First-principles data

Crystal; System; Method; Remark; Integrated s spin density within the atom's PAW sphere [electrons]; p spin population ρ_p inside the atom's PAW sphere [electrons]; n_d↑ − n_d↓ in the atom's PAW sphere [electrons]
amorphous InGaZnO4 quenched at 3 K/ps; "In atom (neighbours O at 2.12, 2.13, 2.18, 2.55 and 2.57 Å; H at 1.77 Å; nearest metal Ga at 3.31 Å; 1.77 Å from the defect) at an O vacancy holding one H (charge 0; as H on metal; the missing O was bonded to 1 In, 1 Ga and 2 Zn; nearest metals Ga at 1.8 Å, Zn at 2.1 Å, In at 2.4 Å, Zn at 2.5 Å and Ga at 3.5 Å)"; r²SCAN; "a learned potential made the glass; it may ionize in a larger cell; this form is never the stable one in HSE06"; 0.006; 0.008; 0.002